* intermetallic Cu<sub>2</sub>PtNi (R3m): EAM (force field) C44 43.47 GPa, isotropic Poisson ratio (VRH) 0.349, v<sub>L</sub> (polycrystal) 3.981 km s⁻¹, polycrystalline transverse sound velocity 1.918 km s⁻¹, θ<sub>D</sub> from elastic constants 278.9 K
* C1 N4 Zr5 (R-3m): PET-MAD-S 1.6 (machine-learned potential) C44 168.7 GPa, isotropic Poisson ratio (VRH) 0.228, v<sub>L</sub> (polycrystal) 7.565 km s⁻¹, polycrystalline transverse sound velocity 4.493 km s⁻¹, θ<sub>D</sub> from elastic constants 640.8 K
* L12 Mg<sub>3</sub>Sn: r2SCAN C44 26.99 GPa, isotropic Poisson ratio (VRH) 0.251, v<sub>L</sub> (polycrystal) 4.924 km s⁻¹, polycrystalline transverse sound velocity 2.841 km s⁻¹, θ<sub>D</sub> from elastic constants 335.2 K
* silver antimony sulfide (R3m): PET-OMat-S (machine-learned potential) C44 4.07 GPa, isotropic Poisson ratio (VRH) 0.413, v<sub>L</sub> (polycrystal) 3.664 km s⁻¹, polycrystalline transverse sound velocity 1.407 km s⁻¹, θ<sub>D</sub> from elastic constants 164.2 K